Simulation summary

formula; symmetry; case; method; remark; result
Ca2Ir3O8; R-3m; neutral native calcium interstitial (Ca_i), supercell of 26 atoms; r2SCAN; doubtful: the average over energy may be far from the value at the Fermi level itself, and can even change the other way; density of states within about 0.4 eV of the Fermi level 0.362 states/eV per atom
Ag7Al3; P-1; -; r2SCAN; -; density of states within about 0.4 eV of the Fermi level 0.252 states/eV per atom
YbNi2Si2; Fmmm; -; HSE06; -; density of states within about 0.4 eV of the Fermi level 0.522 states/eV per atom
Li3Tl; Fm-3m; Cd substituting for Tl, 1 in 8; HSE06; -; density of states within about 0.4 eV of the Fermi level 0.333 states/eV per atom
WPt2; Immm; -; mBEEF; -; density of states within about 0.4 eV of the Fermi level 0.503 states/eV per atom
Sc5Si3; P63/mcm; molybdenum atom occupying a scandium lattice site (MoSc) (15-fold site), 1 of 20 replaced; HSE06; -; density of states within about 0.4 eV of the Fermi level 0.433 states/eV per atom
Ca2Ir4InGe3; C222; arsenic atom occupying a germanium lattice site (AsGe) (5-fold site), 1 of 9 replaced; HISS; -; density of states within about 0.4 eV of the Fermi level 0.248 states/eV per atom
Ti5Si3; P63/mcm; -; rev-vdW-DF2; -; density of states within about 0.4 eV of the Fermi level 0.715 states/eV per atom
CoPd4Pt4; Cm; -; PBEsol; -; "density of states within about 0.4 eV of the Fermi level 1.349 states/eV per atom; spin polarisation near the Fermi level -29.26 %; largest spin moment on one atom 2.121 μB"
ordered Sn0.5Ge0.5; P-4m2; -; EV93; -; density of states within about 0.4 eV of the Fermi level 0.088 states/eV per atom
WAlC2; P3m1; -; BLYP; -; density of states within about 0.4 eV of the Fermi level 0.401 states/eV per atom
Pd3S8; R-3; nitrogen atom occupying a sulfur lattice site (NS) (4-fold site), 1 of 24 replaced; PBEsol; -; density of states within about 0.4 eV of the Fermi level 0.433 states/eV per atom
Ta2W3MoN6; Cm; neutral nitrogen vacancy (VN) (next to 1 Ta and 5 W), supercell of 36 atoms; PBEsol; -; density of states within about 0.4 eV of the Fermi level 0.363 states/eV per atom
PtTiNb2S8; P3m1; hafnium atom occupying a niobium lattice site (HfNb) (site 2 of 2), 1 of 8 replaced; r2SCAN+D3(BJ); -; density of states within about 0.4 eV of the Fermi level 0.339 states/eV per atom
W3Ag; Pm-3m; neutral tungsten vacancy (VW), supercell of 32 atoms; MS2; -; density of states within about 0.4 eV of the Fermi level 0.641 states/eV per atom
DyCu4In; F-43m; cadmium atom occupying an indium lattice site (CdIn), 1 of 4 replaced; HSE06; -; "density of states within about 0.4 eV of the Fermi level 0.242 states/eV per atom; spin polarisation near the Fermi level -5.82 %; net spin moment of the cell 20.26 μB; largest spin moment on one atom 5.043 μB"
Zr3In; P63/mmc; neutral zirconium-on-indium antisite defect (ZrIn) (site 1 of 2), supercell of 32 atoms; r2SCAN; doubtful: the average over energy may be far from the value at the Fermi level itself, and can even change the other way; density of states within about 0.4 eV of the Fermi level 0.950 states/eV per atom
Sc2AsSe; P63/mmc; -; HSE06; -; density of states within about 0.4 eV of the Fermi level 0.356 states/eV per atom
Zr3Pd2Zn; P4mm; -; PBEsol; -; density of states within about 0.4 eV of the Fermi level 0.803 states/eV per atom
Te; Pm-3m; substitutional selenium atom (SeTe), 1 of 64 replaced; r2SCAN; -; density of states within about 0.4 eV of the Fermi level 0.570 states/eV per atom
Pt7Cu; Fm-3m; Sn substituting for Cu, 25% Sn; HISS; doubtful; density of states within about 0.4 eV of the Fermi level 0.750 states/eV per atom
MnAl12; Im-3; W substituting for Mn, 1 in 4; r2SCAN-L; -; density of states within about 0.4 eV of the Fermi level 0.306 states/eV per atom
YNbSn; P4/nmm; -; SCAN+rVV10; -; density of states within about 0.4 eV of the Fermi level 0.766 states/eV per atom
TiMoSe2Te2; P3m1; -; rev-vdW-DF2; -; density of states within about 0.4 eV of the Fermi level 0.443 states/eV per atom